Calculated properties

FeCoPtNi (space group Pmmm) (+1.5% biaxial strain in the (001) plane) was studied in PBE, where its longest Ni–neighbour distance in the first coordination sphere equals 2.622 Å and its ε_⊥ (normal to the (001) plane) equals -1.474 %.
Within r2SCAN, orthorhombic Fe4Se3F5 (space group No. 63) (remark: not the ground state) is found to have a computed band-gap energy of 0.00 eV.